Computed values

Formula & System & Theory & Remark & Quadrupole coupling C_Q of ¹¹⁵In [MHz] & Field-gradient asymmetry η \\
\hline
low-density amorphous InGaZnO4 (5.24 g/cm³) & In atom (bonded to 5 O; 3.66 Å from the defect) at an O vacancy (charge 0; the missing O was bonded to 2 In and 2 Zn; nearest metals In at 1.5 Å, Zn at 2.3 Å, In at 2.3 Å, Zn at 3.3 Å and Ga at 3.4 Å) & r²SCAN & such values missed their lab check, which had only other elements; a learned potential made the glass & 185 & 0.84 \\